Computed values

compound	symmetry	system	method	harmonic average of the effective mass of holes over crystal directions [m_e]
rhombohedral F3H3Mo	R3m	under an applied pressure of 12 GPa	rMS-RPBEl	1.497